When the band of the rock of CH3 bonded to N (the highest in wavenumber of 3 such; one mode per cell) at the reacting site before the step NMe2* + H* → HNMe2 (earlier: HNMe2 dissociates at a bond to H) on pristine Ir(111) (1.0 nm² per periodic cell) is calculated with r²SCAN+rVV10, the fraction of the band's vibrational character from the assigned motion is 71 %.
When a Zn atom (bonded to 4 O at 1.90 to 2.08 Å) in amorphous gallium zinc oxide with an atomic Ga:Zn ratio of 1:2 (defect-free, melt-quenched sample 7) is calculated with r2SCAN meta-GGA (remark: such values missed their lab check; a learned potential made the glass; the sign means little, as η is near 1), the nuclear quadrupole coupling constant C_Q of ⁶⁷Zn is -15.6 MHz and the EFG tensor asymmetry is 0.93.
We ran r²SCAN ΔSCF on r²SCAN+rVV10 geometries on an S atom (in ClOS; bonded to O and Cl) of reacted SOCl2 (split into ClOS (on Si) and Cl (on Si)) on Si(111), with one H on each top Si atom (coverage 0.87 per nm²) (remark: its lab check passed, but had no case like this; other products may be lower; less sure, as electrons probably drifted into a level that the hole pulls down) and found that its S 2p3/2 binding energy (referenced to the vacuum level of the adsorbate-free surface, calibrated to one measured line) is 169.37 eV.
When the reaction N2O* → NO* + N* on Ru(0001) precovered with 1.3 hfac per nm² (1.59 nm² cell, hfac: hexafluoroacetylacetonate) is calculated with rev-vdW-DF2, the transition-state N–N bond length for the bond being broken is 1.60 Å, the ν_imag of the transition state (magnitude, slab frozen) is 333 cm^-1, the Bader charge on the adsorbate in the transition state (net) is -1.15 e and the ZPVE correction to the forward barrier height is -0.02 eV.
When an O atom (bonded to 3 In; 3.15 Å from the defect) at an O vacancy holding one H (charge -1; as H on metal; the missing O was bonded to 2 In and 1 Ga; nearest metals Ga at 1.9 Å, In at 2.1 Å, In at 2.3 Å, In at 3.2 Å and Ga at 3.3 Å) in amorphous In-Ga oxide (In:Ga = 2:1) is calculated with LAK on r²SCAN geometries (remark: such values missed their lab check; a learned potential made the glass; metals trap two of the electrons, and in HSE06 such forms are almost never as stable as charge +1), the ¹⁷O quadrupolar coupling constant C_Q is 3.01 MHz.
When N-on-O substitutional defect near the amorphous Al2O3/amorphous InGaZn4O7 heterointerface (0.3 Å into the amorphous Al2O3 from interface 1, at a site bonded to 1 Al + 1 Ga + 2 Zn, Fermi level at the VBM of amorphous InGaZn4O7, against N2 molecules and O2 molecules) is calculated with HSE06 hybrid DFT (remark: one site in one model; includes a wider rearrangement of the stack; not converged with the cell's size; an unsure charge correction; not checked against measurements), the formation energy of the +5 charge state is -0.75 eV.
We ran HSE06 ΔSCF on a Si atom (bonded to 3 O at 1.58 to 1.59 Å and 1 F at 1.69 Å; bonded to the added F; 2.6 Å into the amorphous SiO2 from the interface at the Si face (0001) of 4H-SiC) at an O vacancy with added F (charge +1; 0.9 Å into the amorphous SiO2 from the interface at the Si face (0001) of 4H-SiC) in a stack of SiO2 on the {0001} faces of 4H-SiC (remark: atoms' shifts narrowly missed their lab check; one small model of the interface; the frozen core made Si's shifts 12% too large in test molecules) and found that its Si 2p core-level shift relative to the same atom in the defect-free structure is 1.85 eV.
When an O atom (bonded to 1 In and 2 Ga; 2.35 Å from the defect) at an O vacancy (charge 0; the missing O was bonded to 3 Ga; nearest metals Ga at 1.5 Å, Ga at 1.6 Å, Ga at 2.3 Å, In at 3.5 Å and Ga at 3.7 Å) in amorphous indium gallium oxide with an atomic In:Ga ratio of 1:5 is calculated with LAK on r²SCAN geometries (remark: such values missed their lab check; a learned potential made the glass), the ¹⁷O quadrupolar coupling constant C_Q is 2.50 MHz.
When the fluorine–phosphorus complex (F_i–P_N) in wurtzite gallium nitride (space group #186) (charge +1, Cs symmetry, local vibrational mode: the 3rd highest of 4, an asymmetric Ga-P-Ga stretch, in a phonon gap) is calculated with r2SCAN meta-GGA (remark: its lab check passed, but had no case like this), the harmonic wavenumber is 473 cm^-1.
We ran r2SCAN meta-GGA on monoclinic (P21/c) HfO2 with N on 3.12% of the anion sites and F on 3.12% of the anion sites (stress-free, Hf32O60N2F2 cell) (remark: not checked against measurements) and found that its energy relative to the polar o-phase (Pca2_1) is -68.6 meV per formula unit.
We ran LC-ωPBE-D3(BJ)/SMD//B3LYP-D4 on Si-Ge bond oxidation of the SiGe model cluster SiH(GeH3)(OH)-GeH3 by aqueous peroxyacetic acid/HF (3 additional explicit water molecules, 1 M preassociated etchant, stepwise oxidation) (remark: this method missed its lab check) and found that its G_rel of the reactant complex (RC) at 25 °C, with the infinitely separated reactants set to zero is 15.7 kJ/mol, its free energy of TS1 (Si–O formation with H transfer) relative to the isolated reactants at 25 °C is 73.1 kJ/mol, its Gibbs free energy of the intermediate (adduct) relative to the separated reactants at 25 °C is 72.1 kJ/mol, its G(TS2) − G(separated reactants), Ge–O forms, Si–Ge breaks, O–O breaks, 2 H transfers, 25 °C is 95.1 kJ/mol and its Gibbs energy ΔG of the post-reactive complex relative to the reactants at infinite separation (25 °C) is -440.1 kJ/mol.
When the gas-phase reaction HfF3I + HI → HfF2I2 + HF is calculated with PW6B95-D3(BJ)//ωB97X-D3(BJ) (remark: the same calculation in ωB97M-V missed its lab check on activation energies; the saddle lies below the separated products), the ΔH‡(298 K) relative to separated reactants on the singlet surface is 31.7 kJ/mol.
When an interstitial nickel atom (Ni_i) in MgZn3Se4 (space group #215) (alloy with an ordered atomic arrangement) is calculated with r²SCAN with HSE06 band edges (remark: a lower state may be missing), the maximum stable charge state, q_max is 2 e and the lowest stable charge state q is 0.00 e.
We ran transition-state theory on rev-vdW-DF2//r²SCAN+rVV10 on the etch step (*Ge)2(*GeH)Ge• + CCl4(g) → (*Ge)2(*GeH)GeCl + CCl3(g) (the dangling bond taking Cl from CCl4) on H-terminated Ge(100)-(2×1) (one H per dimer atom) (A_cell = 1.28 nm²) (remark: r2SCAN+rVV10 missed its lab check on barriers; semilocal DFT tends to lower or remove radicals' barriers) and found that its log10(r/s⁻¹) for barrier crossing per vacant site from the gas at 1 Torr and 600 °C is 3.9.
We ran HSE06 hybrid DFT on the germanium–beryllium complex (GeSi–BeSi) in 4H-silicon carbide (4H polytype, charge -1, spin 1/2, on the hexagonal site of Si and the hexagonal site of Si, about C1 symmetry, nucleus: Be with 3 C at 1.83 to 1.84 Å, part of the defect, 2.23 Å from the atom with the most spin) and found that its principal ⁹Be hyperfine coupling smallest in magnitude is 0.24 MHz, its ⁹Be hyperfine tensor principal value intermediate in absolute size is 4.43 MHz and its principal ⁹Be hyperfine coupling largest in magnitude is 4.80 MHz.
We ran HSE06 on r²SCAN geometries on the 48 Zn atoms in amorphous indium zinc oxide with an atomic In:Zn ratio of 1:2 (defect-free, melt-quenched sample 5) (remark: such values missed their lab check; a learned potential made the glass) and found that its average absolute nuclear quadrupole coupling constant C_Q of ⁶⁷Zn across all sites is 19.8 MHz, its average absolute ⁶⁷Zn NQCC (C_Q) across the 42 sites bonded to 4 O atoms is 20.1 MHz and its average absolute ⁶⁷Zn NQCC (C_Q) across the 6 sites bonded to 5 O atoms is 18.1 MHz.
When an interstitial manganese atom (Mn_i) in 3R-indium monoselenide is calculated with r²SCAN+rVV10 with HSE06 band edges (remark: not converged with the cell's size; a lower state may be missing; less sure for a partly filled d or f shell; a charge may not be stable), the (+/2+) level relative to the valence band maximum is 0.99 eV, the (+/2+) level's depth below the conduction band minimum is 0.16 eV, the (0/+) level relative to the valence band maximum is 1.07 eV and the (0/+) level's depth below the conduction band minimum is 0.08 eV.
We ran r²SCAN+rVV10 on an O atom (in C3H8O2Ti; bonded to C and Ti) of the adsorbed product of the step (O)2Ti(OiPr)2* + H2O → (O)2Ti(OH)(OiPr)* + iPrOH (earlier: Ti(OiPr)4 binds at O-H and loses OiPr as iPrOH, then the grafted group loses OiPr as iPrOH to another O-H) on hydroxylated anatase TiO2(001) slab with 4.7 terminally bound OH per nm² of surface (adsorption density 0.78 nm⁻²) (remark: the real surface's full reconstruction is left out; the product may have lower forms) and found that its length of the O–C bond is 1.43 Å, its length of the O–Ti bond is 1.77 Å and its vertical position with respect to the top non-H surface atom prior to adsorption is 2.3 Å.
We ran r²SCAN with HSE06 band edges on silicon-site gold (AuSi) in silicon carbodiimide nitride (Si2CN4) (space group #41) (for atomic reservoirs at Δμ(Au) = 0 eV and Δμ(Si) = -2.98 eV, zero being the pure element) (remark: the host itself is unstable; the chemical potentials are unsure; not converged with the cell's size; not checked against measurements) and found that its formation energy E_f of the defect with charge +2 for a Fermi level at the top of the valence band is 4.76 eV, its formation energy E_f of the defect with charge 0 for a Fermi level at the top of the valence band is 6.43 eV, its formation energy E_f of the defect with charge -1 for a Fermi level at the top of the valence band is 8.17 eV, its formation energy E_f of the defect with charge -2 for a Fermi level at the top of the valence band is 10.91 eV and its formation energy (EF = Eg/2) is 5.14 eV.
When the reactant complex of the gas-phase ligand exchange Ru(C2H5)Cp(CO)2 + Al(CH3)3 → Ru(C2H5)(CH3)(CO)2 + Al(CH3)2Cp (spin singlet) is calculated with ωB97X-D3(BJ), the interatomic distance R(Ru-C) for the bond cleaved during the reaction is 2.23 Å, the Mayer bond order for the ruthenium–carbon bond that undergoes cleavage in the reaction is 2.02, the interatomic distance R(Al-C) for the bond cleaved during the reaction is 1.97 Å, the Mayer bond order for the aluminum–carbon bond that undergoes cleavage in the reaction is 1.08, the Ru–C separation for the bond created by the reaction is 3.86 Å and the MBO(Ru–C) for the bond formed during the reaction is 0.00.
We ran PBEsol on HSE06 geometries on indium-site beryllium (BeIn) in bixbyite indium oxide (space group #206) (charge state 0, total spin 1/2, In site with CN = 6 (avg. In–O 2.19 Å), point group ≈ C1) (remark: a lower, rearranged state exists) and found that its total beryllium spin population is 0.00 electrons, its total indium spin population is -0.02 electrons and its total oxygen spin population is 1.02 electrons.
When Y,Ti-codoped m-HfO2 (P21/c), 12.5% Y and 6.25% Ti per cation site, compensating V_O on 3.12% of O sites (no applied stress, one SQS realization with cell contents Hf26Y4Ti2O62) is calculated with r²SCAN+rVV10 (remark: not checked against measurements; the polar phase is strongly distorted), the energy relative to the polar o-phase (Pca2_1) is -21.9 meV per formula unit.
When Zn randomly substituted for W in tungsten (W) (space group #229) (concentration of 6.0 per 100 host sites) is calculated with r²SCAN on PBEsol geometries, the rough proportion of the projected density of states (PDOS) at the Fermi energy due to tungsten is 98 % and the rough proportion of the projected density of states (PDOS) at the Fermi energy due to zinc is 2 %.
We ran RPBE on diffusion of the interstitial N along the Σ5 (310)[001] symmetric tilt grain boundary in CsCl-type RuAl (remark: not checked against measurements) and found that its segregation energy relative to the same defect in bulk RuAl (negative = favourable) is -0.73 eV.
We ran r2SCAN meta-GGA on an O atom (bonded to 3 Ga; 3.58 Å from the defect) at interstitial H (charge -1; as a hydroxyl; nearest metals Ga at 2.4 Å, Zn at 2.5 Å, Zn at 2.7 Å, Ga at 3.2 Å and Ga at 3.2 Å) in amorphous Ga-Zn oxide (Ga:Zn = 2:1) (remark: such values missed their lab check; a learned potential made the glass; metals trap two of the electrons) and found that its ¹⁷O quadrupolar coupling constant C_Q is 6.13 MHz and its EFG tensor asymmetry is 0.21.
When gaseous GaH(NMe3) (name: hydrido(trimethylamine)gallium) is calculated with binary-encounter-Bethe (BEB) theory on G0W0 levels//ωB97X-D3(BJ) (remark: not checked against measurements), the E(σ_max) for electron-impact ionization is 70 eV.
When a Ga atom (bonded to 4 O; 3.86 Å from the defect) at an O vacancy (charge +2; the missing O was bonded to 2 In and 1 Ga; nearest metals In at 2.3 Å, Ga at 2.7 Å, In at 2.8 Å, Ga at 3.1 Å and Ga at 3.3 Å) in amorphous 1:4:1 indium-gallium-zinc oxide is calculated with r2SCAN meta-GGA (remark: such values missed their lab check; a learned potential made the glass), the C_Q (e²qQ/h) of ⁷¹Ga is -13.9 MHz and the EFG tensor asymmetry is 0.82.
We ran transition-state theory with Eckart tunneling on PW6B95-D3(BJ)//ωB97X-D3(BJ) on the gas-phase reaction AlH(CH3)F + HF → AlHF2 + CH4 (remark: the same calculation in ωB97M-V missed its lab check on rates; overstated, as the saddle lies below the reactants) and found that its log10 of the high-pressure-limit rate constant (cm³ molecule⁻¹ s⁻¹) at 100 °C is -10.5, its log10 of the high-pressure-limit rate constant (cm³ molecule⁻¹ s⁻¹) at 200 °C is -11.0, its log10 of the high-pressure-limit rate constant (cm³ molecule⁻¹ s⁻¹) at 300 °C is -11.3 and its log10 of the high-pressure-limit rate constant (cm³ molecule⁻¹ s⁻¹) at 400 °C is -11.5.
When an In atom (bonded to 6 O; 3.49 Å from the defect) at an O vacancy (charge 0; the missing O was bonded to 1 In, 1 Ga and 2 Zn; nearest metals Ga at 1.7 Å, Zn at 2.0 Å, In at 2.4 Å, Zn at 2.5 Å and Ga at 3.2 Å) in amorphous In-Ga-Zn oxide (In:Ga:Zn = 3:2:1) is calculated with r2SCAN meta-GGA (remark: not checked against measurements; a learned potential made the glass; with the core hole its sign may differ), the initial-state In 1s core-level binding energy shift relative to the In average in the defect-free film is -0.04 eV and the defect-induced initial-state shift in the In 1s binding energy of the same atom is -0.03 eV.
When a Zn atom (bonded to 4 O; 3.84 Å from the defect) at an O vacancy holding one H (charge +1; as H on metal; the missing O was bonded to 3 In and 1 Zn; nearest metals In at 2.1 Å, In at 2.2 Å, In at 2.6 Å, Zn at 3.3 Å and In at 3.4 Å) in amorphous indium zinc oxide with an atomic In:Zn ratio of 5:1 is calculated with LAK on r²SCAN geometries (remark: such values missed their lab check; a learned potential made the glass), the nuclear quadrupole coupling constant C_Q of ⁶⁷Zn is 25.1 MHz.
When Al–Cp bond cleavage in CpAl(CH3CH(CH2)CH3)2* yielding Al(CH3CH(CH2)CH3)2* and surface-bound Cp on the Al/Ir termination of IrAl(110) is calculated with harmonic transition-state theory on optB88-vdW//rev-vdW-DF2 (remark: the same calculation in rev-vdW-DF2 missed its lab check on barriers; an adsorbate's ring lies on the surface, and has nearly left its metal), the log10 of the forward rate constant in s⁻¹ at 200 °C is 12.3, the log10 of the forward rate constant in s⁻¹ at 300 °C is 12.5 and the log10 of the forward rate constant in s⁻¹ at 400 °C is 12.7.
When the reaction O-H* + Ti(OMe)4 → O-Ti(OMe)3* + MeOH (first ligand exchange) on α-cristobalite SiO2(101) with a single-silanol surface concentration of 4.9 × 10¹⁴ cm⁻² (A_cell = 1.63 nm²) is calculated with HSE06-D3(BJ)//r²SCAN+rVV10 (remark: r2SCAN+rVV10 missed its lab check on barriers), the E_act (adsorbed reactants → TS) is 0.03 eV, the transition state energy ETS referenced to the non-interacting reactants is -0.96 eV, the ΔE‡_rev (adsorbed products → TS) is 0.55 eV and the overall Ea (max. rise from any state to a later state, incl. desorption) is 0.70 eV.